Calculated properties

HSE06 gives Mg2P2Se6 in R-3, No. 148 a theoretical band gap of 2.92 eV.